First-principles data

NbTaLi2O6 [R-3] | r2SCAN+D3(BJ)-ATM | E_f: -2.87 eV per atom
Ge4S2SeTe [Pm] | LDA (remark: doubtful: it includes the strain energy of another functional's geometry) | E_f: -0.17 eV per atom
Al5ScN6 [C2/m] | PBEsol | E_f: -1.45 eV per atom
scheelite lutetium orthovanadate | PBE (remark: doubtful: it includes the strain energy of another functional's geometry) | E_f: -2.88 eV per atom
NbHfC2 [P-6m2] | SevenNet-l3i5 (machine-learned potential) | E_f: -0.64 eV per atom
InGaPSb [R3m] | PET-OMAD-S (machine-learned potential) | E_f: -0.06 eV per atom
WK2Br5Cl [I4mm] | PBEsol (remark: doubtful: it includes the strain energy of another functional's geometry) | E_f: -1.18 eV per atom
GaAlSb2 [Pmn21] | PBE | E_f: -0.16 eV per atom